Crystal	Case	Functional	Remark	Result
α-cristobalite SiO2(101) with 4.9 OCH3 per nm²	etch step (*O)3Si(OCH3) + HF(g) + H2O(g) → (*O)3SiF + CH3OH(g) + H2O(g) (HF replacing OCH3, with H2O as the proton's relay), 1.63 nm² cell	transition-state theory on rev-vdW-DF2//r2SCAN+rVV10	r2SCAN+rVV10 missed its lab check on barriers; the products lie above the transition state	log10 of the forward rate constant (s⁻¹) at 25 °C, starting from the adsorbed reactant -2.8; log10 of the forward rate constant (s⁻¹) at 250 °C, starting from the adsorbed reactant 3.1; log10 of the forward rate constant (s⁻¹) at 600 °C, starting from the adsorbed reactant 6.2
silicon (100)-(2×1) with a single chlorine on each dimer atom	etch step (*Ge)SiCl3 + *Si-Cl → *Ge-*Si + SiCl4(g), where the two that stay were already bonded before the step (SiCl4 leaving, with a neighbour's Cl; once the site has reacted with 2 Cl2; Ge in place of two of the site's Si neighbours), periodic surface cell, 1.18 nm² in area	transition-state theory on HSE06-D3(BJ)//r2SCAN+rVV10	r2SCAN+rVV10 missed its lab check on barriers; includes the strain of a crowded layer	log10 of the rate constant for crossing the barrier (in s⁻¹) at 25 °C 6.0; log10 of the rate constant for crossing the barrier (in s⁻¹) at 250 °C 9.3; log10 of the rate constant for crossing the barrier (in s⁻¹) at 600 °C 11.0
clean InP(110)	etch step *InCl2 + Cl2(g) → *InCl2-Cl + Cl (on 1 P), where Cl is shared with In (Cl2 splitting its Cl-Cl bond; once the site has reacted with 2 Cl2), periodic surface cell, 1.47 nm² in area	transition-state theory on rev-vdW-DF2//r2SCAN+rVV10	not checked against measurements; a barrierless path may exist; a higher saddle may lie on the way; a lower path may exist; the reference surface relaxed to a lower form; the saddle covers only a later part of the step	common logarithm of k in s⁻¹ from the starting state of the path, 25 °C -1.3; common logarithm of k in s⁻¹ from the starting state of the path, 250 °C 4.6; common logarithm of k in s⁻¹ from the starting state of the path, 600 °C 7.7
otherwise clean Ge(001)-2×1	reaction SnH2* → SnH* + H* (decomposition of an adsorbed fragment; the group's H moves to a surface Ge atom that is bonded to its site) bridging neighbouring atoms of two dimers in one row (Ge and Ge), 2.56 nm² cell	transition-state theory on rev-vdW-DF2//r2SCAN+rVV10	r2SCAN+rVV10 missed its lab check on barriers; a state with two lone dangling bonds may have a lower, spin-polarized form; the surface rearranged as it relaxed	log10 of the rate constant in s⁻¹ at 300 °C 8.0; log10 of the rate constant in s⁻¹ at 400 °C 8.7; log10 of the rate constant in s⁻¹ at 500 °C 9.2
hydroxylated α-Al2O3(0001) surface with 15.3 nm⁻² of bridging OH	reaction O-H* + Si3H8 → O-SiH2(SiH3)* + SiH4 (first ligand exchange), simulation box cross-sectional area: 1.37 nm2	transition-state theory on rev-vdW-DF2//r2SCAN+rVV10	r2SCAN+rVV10 missed its lab check on barriers	log_10 k(300 °C) for barrier crossing by the adsorbed reactant (k in s⁻¹) -0.4; log_10 k(400 °C) for barrier crossing by the adsorbed reactant (k in s⁻¹) 1.4
β-Si3N4(0001) with 6.0 NH2 and 6.0 NH per nm²	etch step (*N)2SiF2 + HF(g) + H2O(g) → (*N)SiF3 + *NH + H2O(g) (HF breaking the Si-N back bond, with H2O as the proton's relay; once the site has reacted with 1 HF; the site also has a dative bond to *NH2), 1.50 nm² cell	transition-state theory on r2SCAN+rVV10	this method missed its lab check on barriers; a higher saddle may lie on the way; a lower path may exist	base-10 logarithm of the forward rate constant in s⁻¹ at 25 °C, with the adsorbed state as the initial state -9.0; base-10 logarithm of the forward rate constant in s⁻¹ at 250 °C, with the adsorbed state as the initial state 0.4; base-10 logarithm of the forward rate constant in s⁻¹ at 600 °C, with the adsorbed state as the initial state 5.4